Calculated properties

Σ27(115) CSL boundary in copper with O substituted for the loosely packed Cu atom in the 3-fold cell by r2SCAN (our DFT code, on a learned potential's structure, cutoff ev: 600, mesh ang: 50) => segregation energy per point defect -0.0800 eV
S-decorated (10-14) grain boundary of Ru (interstitial site no. 1) by r2SCAN => segregation energy per point defect -2.70 eV, excess volume per unit area 0.572 Å
Σ5(310) CSL boundary of Mo (cell enlarged 2-fold) hosting O in interstitial cavity 1 by r2SCAN (VASP, on a learned potential's structure, cutoff ev: 450, mesh ang: 32, semicore: True) => segregation energy per point defect -2.12 eV, grain-boundary energy γ_GB 0.78 J/m²
Σ3(112) grain boundary in W with H at interstitial site 3 and substitutional Si at the tight site by r2SCAN (VASP, on a learned potential's structure, cutoff ev: 450, mesh ang: 32, semicore: True) => segregation energy per point defect -0.0500 eV
Σ5(210) grain boundary in Mo with O at interstitial site 1, S at interstitial site 2 and a vacancy at the loose site (2-fold supercell) by HSE06 (our DFT code, on a learned potential's structure, coarse mesh) => segregation energy per point defect -2.31 eV
Σ11(332) GB in Cu with interstitial C (site 1) and substitutional O (open site) by r2SCAN (VASP, on a learned potential's structure, cutoff ev: 450, mesh ang: 32) => segregation energy per point defect -0.87 eV
Co Σ5(100) twist GB with interstitial F at site 3 and with C and B substituted at the loose and tight sites respectively by r2SCAN (our DFT code, mesh ang: 32) => segregation energy per point defect -1.23 eV
Σ3 (112) twin boundary in copper with sulfur replacing the host atom at the spacious site by r2SCAN (VASP, on a learned potential's structure, cutoff ev: 450, mesh ang: 32) => segregation energy per point defect -0.29 eV
O-decorated (11-22) grain boundary of Ru (interstitial site no. 3) by r2SCAN (our DFT code, on a learned potential's structure, grain ang: 15, mesh ang: 32, relaxed ang: 10) => segregation energy per point defect -0.2 eV
a Σ17(530) grain boundary in Cu with C in hole 1 by PET-MAD (a learned potential) => segregation energy per point defect -0.57 eV, grain-boundary energy γ_GB 0.66 J/m², excess volume per unit area 0.338 Å
Σ19(116) boundary in tungsten with chlorine replacing the host atom at the spacious site by r2SCAN (our DFT code, on a learned potential's structure, mesh ang: 32) => segregation energy per point defect -3.09 eV
Ru (10-12) grain boundary with C at interstitial site 3 and substitutional S at the tight site by HSE06 (our DFT code, on a learned potential's structure, mesh ang: 24) => segregation energy per point defect -1.00 eV
Σ5 twist (100) grain boundary in Cu with S in hole 2 and S in hole 3 and C for its roomy atom and its tight atom taken out by r2SCAN (VASP, on a learned potential's structure, cutoff ev: 450, mesh ang: 32) => segregation energy per point defect -0.31 eV
Σ11(332) CSL boundary in Mo missing the atom with the most free volume by r2SCAN (our DFT code, on a learned potential's structure, mesh ang: 32) => segregation energy per point defect -3.06 eV, grain-boundary energy γ_GB 1.956 J/m²
Σ27(115) rhodium grain boundary with sulfur replacing the host atom at the spacious site by r2SCAN => segregation energy per point defect -0.82 eV, grain-boundary energy γ_GB 0.71 J/m², excess volume per unit area 1.22 Å
Σ13(134) grain boundary in Ir with N at interstitial site 3, F at the roomy substitutional site and N at the tight substitutional site by r2SCAN (our DFT code, on a learned potential's structure, mesh ang: 24) => segregation energy per point defect -0.8 eV, grain-boundary energy γ_GB 0.86 J/m²
Σ3(112) grain boundary in W with H at interstitial site 3 and substitutional P at the tight site by r2SCAN (VASP, on a learned potential's structure, cutoff ev: 450, mesh ang: 32, semicore: True) => segregation energy per point defect -0.46 eV